Computed values

Calculations on P trapped at a vacancy of Al in Ru2Al3 in I4/mmm (the lowest of the inequivalent Al sites, P next to 5 Ru and 5 Al, including the vacancy's formation, P taken from P2 gas, removed Al referred to the pure element) with r2SCAN+rVV10 on rescaled r2SCAN geometries (remark: not checked against measurements) yield a solution energy (without zero-point energy) of -1.27 eV and a solution energy (with zero-point energy from r2SCAN) of -1.24 eV.

With RPBE on r2SCAN geometries, we obtain for Fe_i in hexagonal vanadium nitride in P-6m2 (remark: not checked against measurements) a solution energy (against bulk Fe) of 7.26 eV.

With PBEsol on rescaled r2SCAN geometries, we obtain for N trapped at a vacancy of C in WC in P-6m2 (N next to 6 W and 2 C, including the vacancy's formation, N taken from N2 gas, removed C referred to the pure element) (remark: not checked against measurements) a solution energy (without zero-point energy) of -1.26 eV and a solution energy (with zero-point energy from r2SCAN) of -1.23 eV.

Calculations on one H2 molecule in vitreous GeO2 (at one cell's lowest site, centred 2.72 Å from the nearest atom of the undisturbed glass, closest contact H to O 2.52 Å) with r2SCAN+rVV10 (remark: not checked against measurements; a learned potential made the glass) yield a solution energy (from the free gas, negative if bound) of -0.15 eV and a zero-point correction to the solution energy of 0.08 eV.

Calculations on Sn_i in tetragonal Ti2CN in I4_1/amd (an ordered alloy) with optB86b-vdW on r2SCAN geometries (remark: not checked against measurements; it pushes an atom of N off its site) yield a solution energy (against bulk Sn) of 12.22 eV.

With r2SCAN meta-GGA, we obtain for Na_Ni in orthorhombic dinickel silicide in Pnma (the lowest of the inequivalent sites, rich limits set by the pure elements or spontaneous vacancies, ignoring other compounds) (remark: not checked against measurements) a solution energy (Ni-rich, Na from bulk Na) of 2.66 eV and a solution energy (Si-rich, Na from bulk Na) of 1.87 eV.

With HSE06 on r2SCAN geometries, we obtain for interstitial Ni in amorphous SiBCN containing 8% H (charge -1, Fermi level at mid-gap, mean over cells' lowest sites) (remark: not checked against measurements; the glass is a bond-switching model; the guest binds to a flaw of the glass in some cells; the glass settled further in some cells) a solution energy (against a free Ni atom) of -2.51 eV.

Calculations on a single interstitial K atom in a-Ti42Si8N50 (relaxed from the largest voids, mean over sites) with PBEsol on r2SCAN geometries (remark: not checked against measurements; a learned potential made the glass) yield a solution energy (against bulk K) of 0.58 eV.